nitrogen vacancy near the Si3N4/Si(001) interface, layer: amorphous Si3N4, distance from interface 1: 3.7 Å, bonded atoms: 3 Si by hybrid DFT (HSE06) (remark: one site in one model; this method missed its lab check) -> unrelaxed charge transition level (0 → -1, initial-state geometry) with respect to the valence band top of Si 1.56 eV, lattice relaxation energy following the vertical 0 → -1 transition 0.81 eV, unrelaxed charge transition level (-1 → 0, initial-state geometry) with respect to the valence band top of Si -0.09 eV, lattice relaxation energy following the vertical -1 → 0 transition 0.84 eV, total mass-weighted displacement, 0/-1 1.9 amu^½ Å
vacant O site near the interface of the HfO2/SiO2 stack on the (001) face of Si, a-SiO2 on the top Si(001) face, 2.2 Å into the SiO2 from interface 1, site coordination 2 Si by hybrid DFT (HSE06) (remark: one site in one model; one charge is only metastable; not converged with the cell's size; this method missed its lab check; includes rebonding) -> unrelaxed charge transition level (+2 → +1, initial-state geometry) with respect to the valence band top of Si 1.33 eV, lattice relaxation energy following the vertical +2 → +1 transition 2.22 eV, total mass-weighted displacement, +2/+1 18.0 amu^½ Å
a Si dangling bond (backed by two Si and one O) near the interface of Hf0.5Zr0.5O2/SiO2 on Si(001), 0.6 Å into the Si from interface 1, the upper (001) face of Si against SiO2 by hybrid DFT (HSE06) (remark: one site in one model; this method failed its lab check) -> unrelaxed charge transition level (+1 → 0, initial-state geometry) with respect to the valence band top of Si 0.81 eV, lattice relaxation energy following the vertical +1 → 0 transition 0.40 eV, unrelaxed charge transition level (0 → +1, initial-state geometry) with respect to the valence band top of Si -0.06 eV, lattice relaxation energy following the vertical 0 → +1 transition 0.47 eV, total mass-weighted displacement, +1/0 2.8 amu^½ Å
Si dangling bond backed by two O and one Si near the SiO2/Si(110) interface, 1.4 Å into the a-SiO2 from interface 1 by hybrid DFT (HSE06) (remark: one site in one model; one charge is only metastable; this method missed its lab check) -> unrelaxed charge transition level (-1 → 0, initial-state geometry) with respect to the valence band top of Si 0.93 eV, lattice relaxation energy following the vertical -1 → 0 transition 0.61 eV, total mass-weighted displacement, 0/-1 3.0 amu^½ Å
three-coordinated Si defect (2 × N, 1 × O neighbors) near the interface of Si(001) with Si2N2O, 3.5 Å into the a-Si2N2O from interface 1 by hybrid DFT (HSE06) (remark: one site in one model; one charge is only metastable; this method missed its lab check) -> unrelaxed charge transition level (+1 → 0, initial-state geometry) with respect to the valence band top of Si 1.17 eV, lattice relaxation energy following the vertical +1 → 0 transition 1.62 eV, total mass-weighted displacement, +1/0 2.3 amu^½ Å
H_i close to the Si(001)–Si4O5N2 boundary, Δz = 1.3 Å into Si from interface 1, 1 Si bonded in the +1 state, 1 Si in the -1 state by hybrid DFT (HSE06) (remark: one site in one model; one charge is only metastable; includes a wider rearrangement of the stack; a lower state of another sort isn't counted; its depth differs with its charge; this method missed its lab check; includes rebonding) -> unrelaxed charge transition level (0 → +1, initial-state geometry) with respect to the valence band top of Si 0.49 eV, lattice relaxation energy following the vertical 0 → +1 transition 0.77 eV, total mass-weighted displacement, +1/0 13.5 amu^½ Å
a Si dangling bond (backed by three Si) near the interface of ZrO2/SiO2 on Si(001), 0.6 Å into the Si from interface 1, the upper (001) face of Si against SiO2 by hybrid DFT (HSE06) (remark: one site in one model; this method failed its lab check) -> unrelaxed charge transition level (0 → -1, initial-state geometry) with respect to the valence band top of Si 1.11 eV, lattice relaxation energy following the vertical 0 → -1 transition 0.29 eV, unrelaxed charge transition level (-1 → 0, initial-state geometry) with respect to the valence band top of Si 0.41 eV, lattice relaxation energy following the vertical -1 → 0 transition 0.41 eV, total mass-weighted displacement, 0/-1 2.9 amu^½ Å
interstitial H near the interface of HfO2 on Si(001), 3.7 Å into the Si from interface 1, the upper (001) face of Si against HfO2, bonded to 2 Si at charge +1, bonded to 1 Si at charge -1 by hybrid DFT (HSE06) (remark: one site in one model; a metastable level; its depth differs with its charge; this method missed its lab check; includes rebonding) -> unrelaxed charge transition level (-1 → 0, initial-state geometry) with respect to the valence band top of Si 0.42 eV, lattice relaxation energy following the vertical -1 → 0 transition 0.38 eV, total mass-weighted displacement, 0/-1 6.9 amu^½ Å
near-interface trivalent silicon (two Si back bonds, one O back bond), Al2O3/SiO2 bilayer on Si(001), 0.5 Å deep in Si, interface 4, bottom Si(001)/SiO2 interface by hybrid DFT (HSE06) (remark: one site in one model; this method failed its lab check; includes rebonding) -> unrelaxed charge transition level (+1 → 0, initial-state geometry) with respect to the valence band top of Si 0.83 eV, lattice relaxation energy following the vertical +1 → 0 transition 0.41 eV, unrelaxed charge transition level (0 → +1, initial-state geometry) with respect to the valence band top of Si -0.11 eV, lattice relaxation energy following the vertical 0 → +1 transition 0.54 eV, total mass-weighted displacement, +1/0 3.8 amu^½ Å